DFT results

Formula	Symmetry	Theory	Remark	Enthalpy of mixing ΔH_mix from the P-3m1 end members HfSe2 and ZrSe2 [meV atom⁻¹]
ordered Hf0.75Zr0.25Se2	P-3m1, No. 164	PBEsol	doubtful: it includes the strain energy of another functional's geometry	0.502
HfZrSe4	P2/m	rSCAN	doubtful: it includes the strain energy of another functional's geometry	0.348